Calculations on a (1 0 0) slab of ScSbTe (space group I4/mmm, tetragonal) (6.2 Å film) with SCAN+rVV10 yield an electron work function of 4.8 eV.
With DFT (r2SCAN), we obtain for a neutral selenium interstitial (Se_i) in HfTiSe4 (space group Imma, orthorhombic) (24-atom cell) a maximum host-atom displacement of 0.136 Å.
With SevenNet-l3i5 (machine-learned potential), we obtain for Ag3Sn4 (space group C2/m) a bulk modulus B of 55 GPa.
Calculations on Sn substituting for Zr (site 3 of 3) in ScZr5N6 (space group C2/m) (1 in 15) with PET-OMat-S (machine-learned potential) yield a substitution energy E_sub of 6.1 eV.
Calculations on Rb3O4F (space group I4/mmm, tetragonal) with SevenNet-l3i5 (machine-learned potential) yield a ΔH_f of -1.3 eV/atom.
With hybrid DFT (HSE06), we obtain for Ta4Pt4Al3In (space group P-43m, cubic) a calculated density of 12.62 g cm⁻³, an average nearest-neighbour interatomic distance of 2.610 Å, an a of 6.070 Å, an average distance from Al to its 4 nearest neighbors of 2.610 Å and an average distance from In to its 4 nearest neighbors of 2.686 Å.
With HSE06+BSE, we obtain for vanadyl phosphate (VPO5) (space group P4/nmm, tetragonal) a binding energy E_bind of the lowest momentum-direct exciton of 0.992 eV.
With DFT (PBEsol), we obtain for Ga substituting for Co (site 5 of 5) in Ru3Rh2Co5 (space group P3m1) (6.67% Ga) (remark: doubtful) an a of 2.617 Å, a c-axis length of 20.45 Å, a mean dopant–neighbour distance over the 12 closest atoms of 2.582 Å and a lattice volume change on a per-atom basis of 0.819 %.
With GAM, we obtain for Bi substituting for Cu (site 1 of 2) in Cu3SbS4 (space group Pmn21) (1 in 12) a DOS within ~0.4 eV of E_F of 0.260 states/eV per atom.
Calculations on a gold-on-platinum substitution (Au_Pt) in LuPtAs (space group P63/mmc, hexagonal) (1 in 12) with DFT (r2SCAN) (remark: doubtful: the k-mesh, or the interpolation on it, may be too coarse) yield a substitution energy E_sub of 0.9 eV.
Calculations on Sr2Ag2In (space group C2/c, monoclinic) with mBEEF yield a DOS within ~0.2 eV of E_F of 0.591 states/eV per atom.
With rVV10, we obtain for Hf4S7Se (space group Cm, monoclinic) a calculated minimum vertical band gap of 0.908 eV.